P21/c monoclinic phase of ZrO2 with Sr dopants on 3.12% of cation sites and Nb co-dopants on 6.25%, zero external stress, random alloy modelled by one Zr29Nb2SrO64 SQS / r2SCAN+rVV10 / effective coordination number of Nb 6.6 / mean bond length of Nb 2.048 Å / effective coordination number of Zr 6.7 / mean bond length of Zr 2.142 Å / effective coordination number of Sr 6.8 / mean bond length of Sr 2.377 Å
an O vacancy in amorphous In-Ga-Zn oxide (In:Ga:Zn = 3:1:1), mean over sites / DD-PBE0 (remark: a learned potential made the glass; not checked against measurements; some of its traps are shallow in r2SCAN, and may ionise in a larger cell; leaves out sites that trap nothing; at some sites another trap is over 1 eV lower) / transition level below conduction band (+2/0) 0.04 eV / transition level below conduction band (+2/0, after any downhill hop at each charge) -0.14 eV / transition level below conduction band (+2/0, with both charges kept at one site) 0.12 eV